r2SCAN run on ZnHfO3 in #148 finished: volume = 12 Å3/atom
SevenNet-0 (machine-learned potential) run on Mo3GaB3 in Imm2 finished: volume = 12 Å3/atom
HSE06 run on SrAgSi in #194 finished: mean density of states in a window of roughly ±0.4 eV centred on EF = 0.581 states/eV per atom
WC run on BaCu4As2 in #166 finished: calculated Eg = 0.0 eV
r2SCAN+D3(BJ)-ATM run on Hf2Zr2N3 in #2, O incorporated on the N sublattice (next to 2 Hf and 4 Zr), sublattice concentration 1/12 finished: mean density of states in a window of roughly ±0.4 eV centred on EF = 0.367 states/eV per atom
DD-r2SCANH run on ordered YTlS0.5Se1.5 in #156, neutral vacancy on the S sublattice, supercell of 32 atoms finished: calculated widest band gap in the vicinity of the Fermi level = 0.894 eV, calculated energy separation between the highest filled and lowest empty states = 0.812 eV
r2SCAN+D3(BJ) run on Zr2TiS4Se2 in #8, sheet, 1 ML (remark: doubtful) finished: cleavage energy = 0.4 J/m2
r2SCAN run on BaPd3Ga2 in #191 finished: mean density of states in a window of roughly ±0.4 eV centred on EF = 0.299 states/eV per atom
HSE06 run on Fe3Co4Pt in #139, neutral antisite Co on the Fe sublattice (14-fold site), supercell of 32 atoms finished: mean density of states in a window of roughly ±0.4 eV centred on EF = 0.360 states/eV per atom, spin polarization near the Fermi level = -39.39 %, total spin moment ms of the cell = 67.75 Bohr magnetons, largest single-site spin moment (m_max) = 3.420 Bohr magnetons
r2SCAN+D3(BJ) run on Ta2PdSe6 in C2/m, Cl substituting for Se (site 3 of 3), 1 in 30 finished: substitution energy = -0.6 eV
LDA run on PtPdNi2 in #166, Co incorporated on the Ni sublattice (next to 9 Ni and 3 Pd), 25% Co-doped finished: mean density of states in a window of roughly ±0.4 eV centred on EF = 1.454 states/eV per atom, spin polarization near the Fermi level = -42.76 %, total spin moment ms of the cell = 4.264 Bohr magnetons, largest single-site spin moment (m_max) = 1.771 Bohr magnetons
PBEsol run on Ag3Cu4 in #166 finished: lowest zone-centre optic mode frequency (negative when imaginary) = 39.73 cm^-1